First-principles data

Crystal, Space group, Case, Functional, Remark, Result
Bi2W2O9, Pbcn, Pb on Bi's site, r2SCAN with HSE06 band edges, -, full width at half maximum of the emission band at 300 K for electron capture at charge 0 0.60 eV
beta-gallium sesquioxide, "C2/m, no. 12", "B substituting for Ga (B_Ga), Wyckoff site 4i, x = 0.09, y = 0, z = 0.29", r2SCAN with HSE06 band edges, -, full width at half maximum of the emission band at 300 K for electron capture at charge +1 0.76 eV
anatase titanium(IV) oxide, "I41/amd, no. 141", interstitial Mn atom (Mn_i), r2SCAN with HSE06 band edges, further charges may be stable, full width at half maximum of the emission band at 300 K for electron capture at charge +4 0.70 eV
Sr5CaAl2O8F2, "Fmm2, no. 42", "O-site vacancy (V_O), crystallographic site 8c, frac. coords. [0, 0.15, 0.48]", r2SCAN with HSE06 band edges, further charges may be stable, full width at half maximum of the emission band at 300 K for hole capture at charge +1 0.86 eV
zirconium(IV) fluoride, "P21/c, no. 14", Nb substituting for Zr (Nb_Zr), r2SCAN with HSE06 band edges, -, full width at half maximum of the emission band at 300 K for hole capture at charge 0 0.77 eV
Li2Mg2(SO4)3, Pbcn, Li on Mg's site, r2SCAN with HSE06 band edges, further charges may be stable, full width at half maximum of the emission band at 300 K for electron capture at charge 0 0.95 eV
6H-SiC, P63mc, "Al on Si's site, site 2a at 0 0 0", DFT-HSE06, further charges may be stable, full width at half maximum of the emission band at 300 K for electron capture at charge 0 0.41 eV
KSc2F7, "Cmmm, no. 65", Mg substituting for Sc (Mg_Sc), r2SCAN with HSE06 band edges, further charges may be stable, full width at half maximum of the emission band at 300 K for electron capture at charge 0 1.04 eV
Hf7ZrO16, "P-1, no. 2", Zr self-interstitial (Zr_i), r2SCAN with HSE06 band edges, further charges may be stable, full width at half maximum of the emission band at 300 K for hole capture at charge +3 0.62 eV
chalcopyrite MgSnP2, -, O substituting for P (O_P), r2SCAN with HSE06 band edges, -, full width at half maximum of the emission band at 300 K for hole capture at charge -1 0.34 eV
BaTaF7, Pa-3, "S on F's site, site 24d at 0.05 0.12 0.26", r2SCAN with HSE06 band edges, further charges may be stable, full width at half maximum of the emission band at 300 K for hole capture at charge -1 0.73 eV
yttrium thiophosphate, "I41/acd, no. 142", "Cr substituting for Y (Cr_Y), 8a site at (0, 0.25, 0.38)", r2SCAN with HSE06 band edges, further charges may be stable, full width at half maximum of the emission band at 300 K for hole capture at charge -1 0.43 eV
zincblende magnesium monosulfide, -, S-site vacancy (V_S), r2SCAN with HSE06 band edges, -, full width at half maximum of the emission band at 300 K for electron capture at charge +2 0.59 eV
Ba2SrAs4, "Fdd2, no. 43", "N substituting for As (N_As), at (0.09, 0.33, 1.0) on the 16b Wyckoff position", r2SCAN+rVV10 with HSE06 band edges, -, full width at half maximum of the emission band at 300 K for electron capture at charge +1 0.31 eV
FeSi4As4, "P1, no. 1", "N substituting for As (N_As), 1a site at (0.76, 0.66, 0.57)", r2SCAN with HSE06 band edges, further charges may be stable, full width at half maximum of the emission band at 300 K for hole capture at charge -2 0.36 eV
Ga2SbP, "I-42d, no. 122", O substituting for Sb (O_Sb), r2SCAN with HSE06 band edges, further charges may be stable, full width at half maximum of the emission band at 300 K for electron capture at charge +1 0.27 eV